In6 O12 Re1 [R-3, no. 148] was studied in r²SCAN, where its total magnetic moment per atom equals 0.0 Bohr magnetons per atom.